Simulation summary

BaZrAl8 in C2/m, No. 12; TPSS; electronic DOS in a window of about ±0.2 eV centered on the Fermi energy 0.375 states/eV per atom
HfSnS2Se2 in Pm, No. 6; vdW-DF; calculated Eg 0.00 eV
Sc3Ru2 in P63/m; GGA-PBE; lowest optical phonon frequency at Γ (imaginary shown as negative) 44.62 cm-1
Ca2YInTe5 in P21, No. 4; PET-OMAD-S (machine-learned potential); K0 35 GPa